{"compound": "Sr3HgO", "space_group": "Pm-3m", "system": "(100) surface", "method": "r2SCAN+rVV10", "surface formation energy [J/m²]": 0.6}
{"compound": "ordered Cd₀.₈Zn₀.₂Te", "space_group": "R3m", "system": "(112̄6) face", "method": "r²SCAN", "surface formation energy [J/m²]": 0.4}
{"compound": "Cu3Au-type ZrPt₃", "system": "(211) face", "method": "r²SCAN", "surface formation energy [J/m²]": 2.2}
{"compound": "LaMgNi₂", "space_group": "Pnma", "system": "(102) face, NSP calculation", "method": "r²SCAN", "surface formation energy [J/m²]": 1.0}